Computed values

LaTe2S (Cmcm), two-dimensional structure, 2L by r2SCAN+D4 => calculated E_gap 0.00 eV
Hf5TiCuTe2 (Amm2) by vdW-DF2 => DOS within ~0.4 eV of EF 0.656 states/eV per atom